DFT results

With r2SCAN meta-GGA, we obtain for Ga2PSb [I-42d] (300 K) a percentage ratio of third-order to harmonic forces under classical thermal sampling of 17, a percentage of the inverse lifetime of heat-carrying phonons due to four-phonon collisions of 13 and a percentage contribution of tunneling to thermal conductivity of 0.00.
With r2SCAN+rVV10, we obtain for As2Ba2Mn [Ibam] (600 K) a percentage ratio of third-order to harmonic forces under classical thermal sampling of 27, a percentage of the inverse lifetime of heat-carrying phonons due to four-phonon collisions of 11 and a percentage contribution of tunneling to thermal conductivity of 15.
With r2SCAN meta-GGA, we obtain for scheelite-type holmium orthovanadate (300 K) a percentage ratio of third-order to harmonic forces under classical thermal sampling of 14, a percentage of the inverse lifetime of heat-carrying phonons due to four-phonon collisions of 3 and a percentage contribution of tunneling to thermal conductivity of 5.
Calculations on AgAlGeSe4 [I-4] (300 K) with r2SCAN+rVV10 yield a percentage ratio of third-order to harmonic forces under classical thermal sampling of 19, a percentage of the inverse lifetime of heat-carrying phonons due to four-phonon collisions of 15 and a percentage contribution of tunneling to thermal conductivity of 3.
With r2SCAN meta-GGA, we obtain for CaN2Zn2 [P-3m1] (600 K) a percentage ratio of third-order to harmonic forces under classical thermal sampling of 27, a percentage of the inverse lifetime of heat-carrying phonons due to four-phonon collisions of 13 and a percentage contribution of tunneling to thermal conductivity of 8.
Calculations on sodium silicide [C2/c] (300 K) with r2SCAN meta-GGA yield a percentage ratio of third-order to harmonic forces under classical thermal sampling of 23, a percentage of the inverse lifetime of heat-carrying phonons due to four-phonon collisions of 22 and a percentage contribution of tunneling to thermal conductivity of 45.
Calculations on Sr4Zr4O11 [Pm] (at 300 K) with r2SCAN meta-GGA yield a percentage ratio of third-order to harmonic forces under classical thermal sampling of 16, a percentage of the inverse lifetime of heat-carrying phonons due to four-phonon collisions of 11 and a percentage contribution of tunneling to thermal conductivity of 27.
With r2SCAN meta-GGA, we obtain for AuO3Sb [C2/m] (600 K) a percentage ratio of third-order to harmonic forces under classical thermal sampling of 20, a percentage of the inverse lifetime of heat-carrying phonons due to four-phonon collisions of 24 and a percentage contribution of tunneling to thermal conductivity of 3.
Calculations on NaHoNiWO6 [P21] (at 600 K) with r2SCAN+U yield a percentage ratio of third-order to harmonic forces under classical thermal sampling of 22, a percentage of the inverse lifetime of heat-carrying phonons due to four-phonon collisions of 9 and a percentage contribution of tunneling to thermal conductivity of 26.
With r2SCAN meta-GGA, we obtain for Zr2Se [Pnnm] (at 300 K) a percentage ratio of third-order to harmonic forces under classical thermal sampling of 15, a percentage of the inverse lifetime of heat-carrying phonons due to four-phonon collisions of 4 and a percentage contribution of tunneling to thermal conductivity of 6.
With r2SCAN meta-GGA, we obtain for AlP3Si [Pnma] (600 K) a percentage ratio of third-order to harmonic forces under classical thermal sampling of 21, a percentage of the inverse lifetime of heat-carrying phonons due to four-phonon collisions of 11 and a percentage contribution of tunneling to thermal conductivity of 8.
Calculations on Ga2STe2 [Cc] (600 K) with r2SCAN+rVV10 yield a percentage ratio of third-order to harmonic forces under classical thermal sampling of 26, a percentage of the inverse lifetime of heat-carrying phonons due to four-phonon collisions of 31 and a percentage contribution of tunneling to thermal conductivity of 11.
With r2SCAN+rVV10, we obtain for AgBaLaS3 [Pnma] (600 K) a percentage ratio of third-order to harmonic forces under classical thermal sampling of 29, a percentage of the inverse lifetime of heat-carrying phonons due to four-phonon collisions of 16 and a percentage contribution of tunneling to thermal conductivity of 20.
With r2SCAN meta-GGA, we obtain for defect chalcopyrite Al2HgS4 (300 K) a percentage ratio of third-order to harmonic forces under classical thermal sampling of 19, a percentage of the inverse lifetime of heat-carrying phonons due to four-phonon collisions of 16 and a percentage contribution of tunneling to thermal conductivity of 4.
With r2SCAN meta-GGA, we obtain for AlDy3NiS7 [P63] (600 K) a percentage ratio of third-order to harmonic forces under classical thermal sampling of 25, a percentage of the inverse lifetime of heat-carrying phonons due to four-phonon collisions of 10 and a percentage contribution of tunneling to thermal conductivity of 26.
Calculations on B2NiO6Pt [R-3] (600 K) with r2SCAN+U yield a percentage ratio of third-order to harmonic forces under classical thermal sampling of 17, a percentage of the inverse lifetime of heat-carrying phonons due to four-phonon collisions of 7 and a percentage contribution of tunneling to thermal conductivity of 2.